| Crystal | Space group | Theory | Result |
|---|---|---|---|
| Y6SnGe2Se3 | C2/m | r2SCAN+rVV10 | mean interband ε2 from 800 to 2500 nm 14 |
| monoclinic C24H30CdN4O10S2 | C2 | r2SCAN + spin-orbit coupling | valence spin splitting 0.00 meV; conduction spin splitting 0.00 meV |
| triclinic C12H15ClN2OS | P-1 | r2SCAN+rVV10 | electrons per atom (filled shells, N 2p) 3.7; band centre from the valence band top (filled shells, N 2p) -4.20 eV; electrons per atom (filled shells, S 3p) 4.0; band centre from the valence band top (filled shells, S 3p) -2.39 eV; electrons per atom (filled shells, Cl 3p) 5.1; band centre from the valence band top (filled shells, Cl 3p) -3.26 eV |
| tetragonal ScMnRu2 | P4/mmm | r2SCAN | magnetisation 0.58 T; spin polarisation at Fermi level 28 % |